[r2SCAN+rVV10] Br₆CdInK [#163]: nearest neighbours (In–Br) = 2.69 Å, nearest neighbours (Cd–Br) = 2.77 Å, nearest neighbours (K–Br) = 3.22 Å
[r2SCAN] Y4Ni3Sn [Pmm2]: volume = 22.1 Å³ per atom
[r2SCAN] pyrochlore Eu₂O₇Ru₂: electrons per atom (filled shells, Eu 5d) = 1.0, band centre from the Fermi level (filled shells, Eu 5d) = -4.43 eV, electrons per atom (filled shells, Eu 4f) = 6.4, band centre from the Fermi level (filled shells, Eu 4f) = -1.20 eV, electrons per atom (filled shells, Ru 4d) = 5.8, band centre from the Fermi level (filled shells, Ru 4d) = -3.90 eV
[r2SCAN] Ca₃CrN₄ [#61]: volume = 14.6 Å³ per atom
[r2SCAN+rVV10] RbAgZrCl6 [P-31c]: hole mass (in the ab plane) = 12 m_e
[r2SCAN] LaCoPdSi2 [I-4m2]: nearest neighbours (Co–Si) = 2.42 Å, nearest neighbours (Pd–Si) = 2.42 Å, nearest neighbours (La–Si) = 3.22 Å
[r2SCAN+rVV10] BrSeTe₃W [#2]: formation energy = -0.26 eV per atom
[r2SCAN shifted to the HSE06 gap] As₂NaNbO₇ [#1]: refractive index at 589 nm (at 37° from b) = 1.84, refractive index at 589 nm (at 34° from a) = 1.97, refractive index at 589 nm (at 40° from c) = 2.00
[r2SCAN] Bi₃Ga₃Y₁₀ [#189]: quadrupole coupling size (Bi) = 251 MHz, highest NQR line (Bi) = 41.4 MHz
[r2SCAN] Ca3In3Ga [C2/m]: mean Bader charge (Ca) = 1.35 e, mean Bader charge (In) = -1.07 e, mean Bader charge (Ga) = -0.86 e
[r2SCAN+rVV10] H₂HgS [#12]: energy above hull = 73 meV/atom, cohesive energy = 2.18 eV/atom, density = 5.28 g/cm³, formation energy with spin-orbit coupling = -0.043 eV/atom
[r2SCAN] Ni3Pd2AuSe8 [R3m]: magnetic moment = 0.09 μB per atom
[r2SCAN] CaIr₂Ti [#123]: volume = 17.1 Å³ per atom
[r2SCAN+rVV10] C₁₄H₁₈Cu₂N₂O₁₄ [#2]: mean Bader basin volume (N) = 12.4 Å³, mean Bader basin volume (H) = 3.2 Å³, mean Bader basin volume (Cu) = 9.6 Å³, mean Bader basin volume (C) = 8.5 Å³, mean Bader basin volume (O) = 16.7 Å³
[r2SCAN] Al₂Pd₂Pt₃ [#12]: colour CIELAB (L*) = 82, colour CIELAB (a*) = -1, colour CIELAB (b*) = 4, colour CIELAB (C*) = 4
[r2SCAN] Zn₄Zr [#74]: plasma frequency = 3.86 eV, rms Fermi velocity = 4.80 ×10⁵ m/s, resistivity times mean free path = 17.8 ×10⁻¹⁶ Ω m², lowest plasma frequency = 3.55 eV, highest plasma frequency = 4.13 eV, resistivity times mean free path along best axis = 17.2 ×10⁻¹⁶ Ω m²